Within r2SCAN+U, FeZr3F15 [R-3c] is found to have a ΔE_hull of 5 meV per atom and a ρ of 4.48 g/cm3.
Li₄Mn₃Sn(PO₄)₄ [Pm, No. 6] was studied in r2SCAN+U, where its ΔH_f equals -2.43 eV/atom.